DFT results

[PBEsol] monoclinic Fe-Co compound Fe3Co (C2/m, No. 12), Cu_Fe defect (site 2 of 3), 1 in 24: substitutional energy = 0.7 eV
[HSE12] Pt-Ni-Ag compound Pt2NiAg, (11-20)-oriented film, about 8 Å thick, with Zn for the outermost Ag: theoretical Eg = 0.0 eV
[r²SCAN+rVV10] cubic Ti-Ni-Ag-Al compound Ti4Ni7AgAl4 (P-43m, No. 215): average volume per atom = 13 A^3/atom
[evGW0@PBEsol] BiSb3O2S4 (Cm): onset of the high-absorption region (α ≥ 10/μm) = 2.311 eV, R at 589 nm = 34.02 %, optical constant n at 589 nm = 3.780, Im(ñ) at 589 nm = 0.261, optical constant n at 193 nm = 1.480, Im(ñ) at 193 nm = 2.174
[DD-r²SCANH] monoclinic ZnSi3O7 (Cc, No. 9), Zn_i⁰ defect, 44-atom cell: theoretical largest spacing between adjacent energy levels near the Fermi level = 5.808 eV, theoretical E_LUMO − E_HOMO = 5.808 eV
[WC] Au2Ag6Sb (Immm) (remark: doubtful: it includes the strain energy of another functional's geometry): E_form = 0.0 eV per atom
[HSE06] Au6AgIn2 (P42/mnm), (100) surface, 17.8 Å film: WF = 4.4 eV
[PBEsol] tetragonal Mg-Fe-Rh compound MgFe4Rh5 (P4/mmm, No. 123): lowest zone-centre optic mode frequency (negative when imaginary) = 72.31 cm-1
[mBEEF] In2GaPSb2 (P3m1), neutral Sb vacancy (next to 3 Ga and 1 In), 24-atom cell, from the pure elements (remark: doubtful: it includes the strain energy of another functional's geometry): defect formation energy = 2.9 eV
[r²SCAN+SOC] trigonal HfTa2NbN4 (hafnium tantalum niobium nitride) (P3m1, No. 156), (11-20) slab, 6.0 Å film: electronic density of states near the Fermi level (within about 0.2 eV) = 0.485 states/eV per atom
[MS-B86bl] RuCo2Cu (P4/mmm): electronic density of states near the Fermi level (within about 0.4 eV) = 0.691 states/eV per atom, near-EF spin polarization = -18.04 %, maximum spin magnetic moment on a single atom = 1.978 μB
[GFN1-xTB (tight binding)] Nb2PdS4 (P-1): average volume per atom = 17 A^3/atom